Calculated properties

HoAuPb(111) (F-43m, no. 216) by r2SCAN => surface energy γ 1.18 J/m2
LaSnO(101) (P4/nmm, no. 129) by r2SCAN+rVV10 => surface energy γ 0.84 J/m2
Hg3CdTe4 (P-43m), (310) surface by r2SCAN => surface energy γ 0.24 J/m2
Ta11NbN12(10-11) (R32, no. 155) by r2SCAN => surface energy γ 3.36 J/m2
BaNb4O11(11-21) (P6322, no. 182) by r2SCAN => surface energy γ 0.85 J/m2
Nb2OF5(112) (I4/mmm, no. 139) by r2SCAN => surface energy γ 0.58 J/m2
dinickel boride(112) (I4/mcm, no. 140), without spin polarization by r2SCAN => surface energy γ 2.51 J/m2
LaPd2GaSi (P4/nmm), (110) surface by r2SCAN => surface energy γ 1.29 J/m2
SbBr3 (Pnma), (110) surface by r2SCAN+rVV10 => surface energy γ 0.17 J/m2
AlSb15Br48(10-1) (Cm, no. 8) by r2SCAN+rVV10 => surface energy γ 0.16 J/m2
TiTcGa(103) (I4mm, no. 107) by r2SCAN (remark: may be polar) => surface energy γ 2.20 J/m2
NaCu7P8N16(114) (I-4, no. 82) by r2SCAN (remark: may be polar) => surface energy γ 1.62 J/m2